* silica (space group I41/amd): r2SCAN meta-GGA lowest optical phonon at the zone centre (negative if imaginary) 355.1 cm⁻¹, mean electronic relative permittivity 3.073; vs measured: SiO2 (amorphous): electronic permittivity = 2.25
* In2GaSb3 (space group P3m1): PET-MAD-S 1.6 (machine-learned potential) lowest optical phonon at the zone centre (negative if imaginary) 35.61 cm⁻¹
* AlCu (space group P4/mmm), +2% biaxial strain parallel to (110), zero out-of-plane strain: DFT (PBEsol) lowest optical phonon at the zone centre (negative if imaginary) 210.4 cm⁻¹
* WZ gallium arsenide, -2% (10-10) biaxial strain: DFT (PBE) lowest optical phonon at the zone centre (negative if imaginary) 50.04 cm⁻¹